DFT results

Q: What does DFT-r2SCAN give for Ag2MnCrSe4 (R3m)?
A: The enthalpy of formation is -0.54 eV/atom.

Task: estimate the DFT-r2SCAN result for Pt5Zn3 (Cmmm).
Answer: cell volume per atom 14.5 Å³ per atom

Task: estimate the DFT-r2SCAN result for a (0001)-oriented surface of Co19Ir5 (P-6m2).
Answer: ΔE_H* (r2SCAN) -0.61 eV, ΔE_S* (r2SCAN) -1.93 eV and r2SCAN-calculated ΔΔE_ads(H − S) 1.33 eV

Task: estimate the DFT-r2SCAN result for a (10-10)-oriented surface of titanium carbosilicide (Ti3SiC2) (P63/mmc).
Answer: work function 4.01 eV
In experiments on Ti3SiC2 (P63/mmc), the work function is 5.07 eV.

Task: estimate the DFT-r2SCAN result for Mg22Ti6O27 (P-1).
Answer: elastic shear modulus 132 GPa and modulus of elasticity 316 GPa

Q: What does r2SCAN+rVV10 give for PdAlTe4 (P2/m)?
A: The cell volume per atom is 25.7 Å³ per atom.

Q: What does DFT-HSE06 give for Ge2SiO6 (Ibam)?
A: The calculated band gap E_g is 5.90 eV.

Task: estimate the DFT-r2SCAN result for Rb2Si3O7 (R-3m).
Answer: hydrogenic donor binding energy 130.65 meV, hydrogenic donor radius 7.2 angstrom and effective static dielectric constant seen by a point charge 8.0

Q: What does G₀W₀@r2SCAN give for MoTeSe (P-6m2) (start: r²SCAN)?
A: The lowest direct r2SCAN+G0W0 bandgap is 0.73 eV and the difference between the direct and fundamental band gaps (G0W0 from r2SCAN) is 0.00 eV.

Q: What does DFT-r2SCAN give for MgHgSi2O6 (C2/c)?
A: The total magnetic moment per atom is 0.00 μ_B/atom.

Q: What does DFT-r2SCAN give for a neutral vacant vanadium site in Li2Al2VO5 (P-1)?
A: The change in net spin moment caused by a single vacancy is 1 μB.

Q: What does r2SCAN+rVV10 give for LiGdAg8Cd2Ge4Te8Se8 (C2)?
A: The cell volume per atom is 28.7 Å³ per atom.

Task: estimate the DFT-r2SCAN result for a (0 1 0)-oriented surface of Ag16PbMg7Ge8Se32 (P1) (remark: may be polar).
Answer: E_surf 0.42 J/m2

Task: estimate the DFT-HSE06 result for Pb2ZrO6 (P42/mnm).
Answer: calculated band gap E_g 2.24 eV

Task: estimate the DD-r2SCANH with spin-orbit coupling result for Cs2GeSe3 (C2/m).
Answer: E_g^dir − E_g (DD-r2SCANH) 0.08 eV

Task: estimate the r2SCAN+rVV10 result for HgZnGa3As3Se2 (Pca21).
Answer: density 6.04 g/cm^3, signed distance to the hull of all other phases (positive above) 26 meV per atom and E_coh per atom 3.08 eV/atom